First-principles data

wurtzite GaN (space group P63mc), As on N's site next to F on N's site, charge +1, spin 1/2, about C1 symmetry, nucleus: N with 4 Ga at 1.92 to 1.96 Å, 3.37 Å from the atom with the most spin, mean of 2 alike | DD-PBE0 on HSE06 geometries (remark: this charge is never the stable one) | isotropic part of the nitrogen-14 hyperfine tensor 19.3 MHz | dipolar hyperfine coupling T of ¹⁴N (A∥ = A_iso + 2T) 3.07 MHz | Voronoi atomic spin population ρ 0.065 electrons
c-BN, (C_B + Hᵢ) complex, charge +1, spin 1/2, about C3v symmetry, nucleus: N with 4 B at 1.53 to 1.57 Å, 3.69 Å from the atom with the most spin, mean of 3 alike | PBEsol on HSE06 geometries | isotropic part of the nitrogen-14 hyperfine tensor 3.71 MHz | dipolar hyperfine coupling T of ¹⁴N (A∥ = A_iso + 2T) 0.52 MHz | ¹⁴N nuclear quadrupole coupling constant 0.12 MHz | Voronoi atomic spin population ρ 0.009 electrons